Simulation summary

Compound  Symmetry  Case  Theory  Remark  Isotropic ⁹¹Zr HFCC [MHz]
monoclinic ZrO2  P21/c  Hf on Zr's site next to interstitial O, charge +1, spin 1/2, about C1 symmetry, nucleus: Zr with 8 O at 2.10 to 2.30 Å, 2.19 Å from the atom with the most spin  HSE06  this charge is never the stable one; the isotropic part is numerically unsure by about 3 MHz; the isotropic part lacks core polarization  9.66
baddeleyite-type hafnium oxide  -  pair made of a copper interstitial and hafnium-site zirconium (Cu_i–Zr_Hf), charge 0, spin 1/2, about C1 symmetry, nucleus: Zr with 7 O at 2.10 to 2.32 Å and 1 Cu at 2.55 Å, part of the defect and with the most spin  HSE06  hardly checked against measurements for such a metal; this charge is never the stable one; much of the isotropic part may be the PAW potential's error; the isotropic part is numerically unsure by about 3 MHz; the orbital term is left out, and may be large; the isotropic part lacks core polarization  9.13
ordered Hf0.5Zr0.5O2  Pc, monoclinic  hafnium-site tantalum (Ta_Hf), polar orthorhombic phase, Hf and Zr in alternate (001) planes, charge -1, spin 1, about C1 symmetry, nucleus: Zr with 7 O at 2.05 to 2.33 Å, 3.36 Å from the atom with the most spin  DD-PBE0 on HSE06 geometries  hardly checked against measurements for such a metal; the isotropic part is numerically unsure by about 3 MHz; the isotropic part lacks core polarization  4.32